According to r2SCAN+rVV10 on r2SCAN geometries, the recoil ejection of Cl from the surface of Si(111), with one H on each top Si atom, then modified (H replaced by Cl: 7.8 per nm²) (kick along the outward normal to the Cl atom, which has 1 Cl-Si bond to the surface and is outermost, 1.15 nm² cell at 0 K) (remark: the same calculation in r2SCAN missed its lab check on differences between elements' cohesive energies) has a frozen-atom removal energy (to take neutral Cl far away with every atom frozen) of 4.17 eV.